Calculated properties

W2MoSi6, (100)-oriented film, about 12 Å thick ({112} on the underlying tetragonal axes), with Al for the outermost Si; PBEsol; electronic DOS in a window of about ±0.2 eV centered on the Fermi energy 0.555 states/eV per atom
fcc Cu, (110) surface plane, 7.5 Å film; PBEsol (remark: doubtful); electronic DOS in a window of about ±0.2 eV centered on the Fermi energy 0.387 states/eV per atom